Calculated properties

elementary step cyclo[CCH2CH2CHCHCH2CHCH]* → cyclo[CCH2CH2CHCCH2CHCH]* + H* on the Rh(100) surface by r2SCAN+rVV10//rev-vdW-DF2 (remark: the same calculation in rev-vdW-DF2 missed its lab check) → activation barrier from the adsorbed reactant 0.28 eV
Ru in P63/mmc, Si-F pair (Si on Ru's site and F off-centre on a vacant Ru site), 96-site supercell by RPBE on rescaled r2SCAN geometries (remark: the same calculation in r2SCAN missed its lab check on indium's pairs in Cu and Ag; may include binding to the vacancy beside F; the interaction reaches far, so further shells and periodic images may matter) → binding energy (of the most stable configuration found, positive if they attract) 0.445 eV
gaseous Mo(PH3)⁻, in loosely held pieces, anion of: (phosphine)molybdenum by ωB97M-V//ωB97X-D3(BJ) → ground-state spin multiplicity 6
exit-channel complex of the gas-phase TiHCl3 + SiH4 → TiH2Cl2 + SiH3Cl ligand exchange, singlet by PW6B95-D3(BJ)//ωB97X-D3(BJ) (remark: not checked against measurements) → enthalpy at 298 K relative to the separated reactants 74.3 kJ/mol
TaN in P-62m, La solute, rich limits set by the pure elements or spontaneous vacancies, ignoring other compounds by PBEsol on r2SCAN geometries (remark: the same calculation in r2SCAN missed its lab check; may not be converged with the cell's size; this route is in doubt) → equilibrium activation energy of diffusion by Ta vacancies, from its most stable site (Ta-rich) 7.84 eV, equilibrium activation energy of diffusion by Ta vacancies, from its most stable site (N-rich) 5.15 eV
pristine cobalt (0001) substrate, O atom (bonded to H and O, and to Co of the surface) of intact adsorbed H2O2, coverage 1.19 per nm² by r2SCAN+rVV10 (remark: at best metastable, as a reacted form is lower) → bond length O-H 0.97 Å, bond length O-O 1.47 Å, bond length O-Co (to the surface) 2.11 Å, height above the adsorbate-free surface's top heavy atom 2.2 Å
gas-phase insertion SiH(N(CH3)2)3 + SiF2 → CH3N(CH3)Si(N(CH3)2)(SiHF2)N(CH3)CH3 by transition-state theory with Eckart tunneling on PW6B95-D3(BJ)//ωB97X-D3(BJ) (remark: the same calculation in ωB97M-V missed its lab check on rates; may be far slower at low pressure) → log10 of the rate constant in cm³ molecule⁻¹ s⁻¹ (100 °C, high-pressure limit) -23.8, log10 of the rate constant in cm³ molecule⁻¹ s⁻¹ (200 °C, high-pressure limit) -21.9, log10 of the rate constant in cm³ molecule⁻¹ s⁻¹ (300 °C, high-pressure limit) -20.6, log10 of the rate constant in cm³ molecule⁻¹ s⁻¹ (400 °C, high-pressure limit) -19.7
a single Mn adatom on Cu(111) under 1.5% of biaxial tension by DFT (PBEsol) (remark: not checked against measurements) → hopping diffusion barrier in the easiest direction 0.032 eV
baddeleyite (ZrO2), La-vacancy pair (La_Zr–V_O), charge +2, spin 1/2, on the O site with 3 Zr at a mean 2.09 Å, about C1 symmetry, nucleus: Zr with 7 O at 2.04 to 2.62 Å, 2.62 Å from the atom with the most spin by HSE06 hybrid DFT (remark: the isotropic part is numerically unsure by about 3 MHz; the isotropic part lacks core polarization) → isotropic ⁹¹Zr hyperfine coupling a 2.43 MHz
F dopant at the O site of amorphous In-Zn-O with cation ratio In:Zn = 5:1, mean over sites by HISS + transition-state theory with r2SCAN prefactors (remark: a learned potential made the glass; not checked against measurements; a lower hop is often missed; one hop doesn't show how mobile it is) → log10 of the lowest-barrier hop's rate per second (charge +1, F moves to another place, at 100 °C) -9.0, log10 of the lowest-barrier hop's rate per second (charge +1, F moves to another place, at 250 °C) -2.8, log10 of the lowest-barrier hop's rate per second (charge +1, F moves to another place, at 400 °C) 0.6
gaseous In(NHMe)3, name: tris(methylamido)indium by G0W0@ωB97X-D3(BJ)//ωB97X-D3(BJ) (remark: not checked against measurements) → binding energy of occupied level 2 (counted from the highest, with levels of like energy grouped) 9.2 eV, binding energy of occupied level 3 (counted from the highest, with levels of like energy grouped) 11.1 eV, binding energy of occupied level 4 (counted from the highest, with levels of like energy grouped) 12.9 eV, binding energy of occupied level 5 (counted from the highest, with levels of like energy grouped) 13.8 eV, binding energy of occupied level 6 (counted from the highest, with levels of like energy grouped) 14.5 eV, binding energy of occupied level 7 (counted from the highest, with levels of like energy grouped) 14.6 eV
amorphous In-Ga-Zn-O (In:Ga:Zn = 3:2:1), O atom (bonded to 1 In and 2 Ga at 1.83 to 2.24 Å), defect-free, quenched sample 8 by r2SCAN meta-GGA (remark: such values missed their lab check; a learned potential made the glass) → quadrupole coupling C_Q of ¹⁷O 4.76 MHz, field-gradient asymmetry η 0.53
h-BN in P63/mmc, B-Si pair (B_N–Si_B), at the measured lattice, charge 0, spin 1/2, about Cs symmetry, nucleus: N with 3 B at 1.44 to 1.45 Å, 2.92 Å from the atom with the most spin, mean of 2 alike by HSE06 hybrid DFT → isotropic ¹⁴N hyperfine coupling a 6.59 MHz, axial ¹⁴N hyperfine coupling b (A∥ = a + 2b) 1.79 MHz, quadrupole coupling eQVzz/h of ¹⁴N -0.10 MHz, net spin on the atom (in its Voronoi cell) 0.035 electrons, net s spin on the atom (in its PAW sphere) 0.003 electrons, net p spin on the atom (in its PAW sphere) 0.021 electrons
ZnTe in F-43m, As on Zn's site, charge +1, no free-carrier scattering by PBEsol (partly with r2SCAN force constants) + T-matrix and Boltzmann transport (remark: the same calculation in r2SCAN missed its lab check on dopants that give free carriers; the defect's scattering is probably a little low; from a small supercell, whose images affect the defect strongly) → threshold defect concentration (lowering the lattice thermal conductivity at 300 K by 10%) 3.1e+18 cm⁻³, threshold defect concentration (lowering the lattice thermal conductivity at 300 K by 50%) 5.7e+19 cm⁻³
reaction Ni(iPr-dad)2* → Ni(iPr-dad)* + iPr-dad* on Ni/Si-terminated NiSi(111) precovered with 2.6 H per nm², 1.54 nm² cell, iPr-dad: 1,4-diisopropyl-1,4-diazabutadiene by harmonic transition-state theory on RPBE//rev-vdW-DF2 (remark: the layer rearranges into a higher form than its reference, and a lower one may exist; any barrier to entering the layer is left out; DFT didn't follow the whole path; the saddle is mainly another motion than the bond's breaking; may be too fast, as any rise to the separated fragments isn't counted) → log10 of the reaction probability per collision from the gas (300 °C, if the layer doesn't block it) -27.9
the gas-phase dissociation CrCp(CO)(NO) → CrCp(CO) + NO by ωB97M-V//ωB97X-D3(BJ) (remark: not checked against measurements; spin-contaminated) → bond dissociation energy at 0 K 1.76 eV
pristine aluminum (111) substrate, F atom (bonded to Al of the surface; one of 2 alike) of reacted MoF6 (split into F4Mo (on Al) and 2 × F (on Al)), coverage 0.91 per nm² by RPBE ΔSCF on r2SCAN+rVV10 geometries (remark: its lab check passed, but had no case like this; other products may be lower) → core-level F 1s binding energy (from the Fermi level, calibrated to one measured line) 683.66 eV
alpha-cristobalite SiO2 (101) surface carrying 4.9 × 10¹⁴ single silanols/cm², band of the O-H stretch of OH bonded to Hf and Si (one mode per cell) at the reacting site after the step O-HfCl2(OH)* + H2O → O-HfCl(OH)2* + HCl (earlier: HfCl4 binds at O-H and loses Cl as HCl, then H2O replaces the grafted group's Cl with OH, releasing HCl), 1.6 nm² cell by DFT (PBEsol) (remark: the product may have lower forms) → mean length of the stretching bonds 0.980 Å
intermediate 1 on the pathway for Si-N bond scission in Si(NH2)3-NHSiF3 (Si₃N₄ cluster model) by HF plus H3O⁺ in water, 3 further explicit waters, etchant at 1 mol/L, its parts already together, associative path; at this point: adduct by ωB97M-V/SMD//B3LYP-D4 → Si-N Wiberg bond order (bond to the leaving group) 0.68, Si-F Wiberg bond order (new bond) 0.42
zinc-blende GaP, Ru dopant on a Ga site, charge +1, no free-carrier scattering, 1e20 defects/cm³ by PBEsol (partly with r2SCAN force constants) + T-matrix and Boltzmann transport (remark: the same calculation in r2SCAN missed its lab check on dopants that give free carriers; the defect's scattering is probably a little low; from a small supercell, whose images affect the defect strongly) → lattice thermal conductivity at 200 K 105 W/(m K), lattice thermal conductivity at 400 K 50.5 W/(m K), lattice thermal conductivity at 600 K 32.0 W/(m K)
amorphous In-Ga-Zn-O (In:Ga:Zn = 10:1:1), O atom (bonded to 4 In; 3.82 Å from the defect) at an O vacancy (charge 0; the missing O was bonded to 4 In; nearest metals In at 1.8 Å, In at 2.0 Å, In at 2.4 Å, In at 2.7 Å and In at 3.9 Å) by r2SCAN meta-GGA (remark: such values missed their lab check; a learned potential made the glass) → quadrupole coupling C_Q of ¹⁷O 1.12 MHz, field-gradient asymmetry η 0.88
P on W's site in free-standing monolayer 2H-WSe2 by r2SCAN+rVV10 (remark: not checked against measurements) → formation energy when neutral (from black P and bcc W) 4.27 eV
amorphous Si3N4 with surface NH2 (4.3 nm⁻²) and NH (4.3 nm⁻²), band of the C-H stretch of CH3 bonded to N (the 3rd highest in wavenumber of 3 such; one mode per cell) at the reacting site after the step N-H* + Hf(NMe2)4 → N-Hf(NMe2)3* + HNMe2, 1.2 nm² cell by DFT (PBEsol) (remark: one small patch, and a learned potential made the glass; the product may have lower forms) → mean length of the stretching bonds 1.113 Å
amorphous In-Ga-Zn-O (In:Ga:Zn = 3:1:2), In atom (bonded to 5 O; 3.77 Å from the defect) at interstitial H (charge +1; as a hydroxyl; nearest metals Zn at 2.5 Å, In at 2.5 Å, In at 2.8 Å, In at 2.9 Å and Ga at 2.9 Å) by r2SCAN meta-GGA (remark: not checked against measurements; a learned potential made the glass; without the cell's charged background, about 0.2 eV higher per unit of positive charge; with the core hole its sign may differ) → initial-state In 1s binding-energy shift (relative to its element's mean in the defect-free film) 0.29 eV, initial-state In 1s binding-energy shift (relative to the same atom without the defect) 0.04 eV
wurtzite ZnO(0001) capacitor with N-terminated MoN(0001) electrodes under short-circuit boundary conditions, 8 cation planes thick, NiAs-type MoN strained to fit the film, abrupt single-domain model by r2SCAN+rVV10 (remark: the same calculation in HSE06 missed its lab check; an electrode reconstructed; carriers spilled into the film in r2SCAN+rVV10, so barriers and fields reflect a pinned band edge, not the interface) → electron barrier (interface that the polarization points away from) 1.41 eV, electron barrier (interface that the polarization points toward) 0.91 eV, hole barrier (interface that the polarization points away from) -0.22 eV, hole barrier (interface that the polarization points toward) 0.28 eV
rock-salt PbSe in Fm-3m, Fe dopant on a Pb site, with the pure elements as reservoirs by r2SCAN+rVV10 with HSE06 band edges (remark: not checked against measurements) → formation energy with Fermi level in mid gap 1.59 eV, most stable charge with Fermi level in mid gap 0.00 e
Cd-doped rock-salt MgO (2 Cd replacing Mg in 16 formula units), one quasi-random cell, stress-free, space group Fmmm by DFT-LDA (remark: not checked against measurements) → theoretical band gap 3.57 eV
AlH(CH3)2* → AlH(CH3)* + CH3* on F-precovered, Al-terminated RuAl(100) (13.0 F/nm²), 1.07 nm² cell by optB88-vdW//rev-vdW-DF2 (remark: the same calculation in rev-vdW-DF2 missed its lab check on clean surfaces' barriers; a bond is so stretched that an adsorbate may be little more than its pieces; the layer rearranges into a higher form than its reference, and a lower one may exist; the surface itself rearranges; the barrier may be too high, as the path starts above the reactants' lowest state; the saddle has no imaginary mode on a rigid slab; the saddle is mainly another motion than the bond's breaking) → reverse activation barrier from the separately adsorbed products 2.92 eV
TiN (100) (bare starting surface, added hydrogen coverage 8.4 nm⁻²), recoil ejection of NH3 from the surface, kick along the outward normal to the group NH3 as a whole, which has 1 N-Ti bond to the surface and whose N lies 0.65 Å below the highest atom, 0.71 nm² cell at 0 K by r2SCAN+rVV10 on r2SCAN geometries (remark: not checked against measurements) → frozen-atom removal energy (to take neutral NH3 far away with every atom frozen) 1.67 eV
OsAl in Pm-3m, free-standing 0.64 nm thick (110) film, 3 atomic layers by r2SCAN meta-GGA → relaxed interlayer spacing (layers 1 and 2 from the top) 2.099 Å, relaxed interlayer spacing (layers 2 and 3 from the top) 2.099 Å
HfCl3⁻ + NSi2H6 channel of dissociative attachment to HfCl3(NSi2H6) in the gas phase by CCSD(T)//ωB97X-D3(BJ) (remark: not checked against measurements) → thermochemical threshold energy at 0 K 3.64 eV
an O vacancy with added H near the interface of HfO2/SiO2 on Si(001) (model 2), 0.8 Å into the amorphous SiO2 from interface 1, the upper (001) face of Si against SiO2 by r2SCAN meta-GGA (remark: one site in one model; a metastable level in HSE06; the passivant doesn't stay bonded at the defect; includes a wider rearrangement of the stack; the same calculation in HSE06 missed its lab check) → transition level above valence band of Si (+1/0) 0.51 eV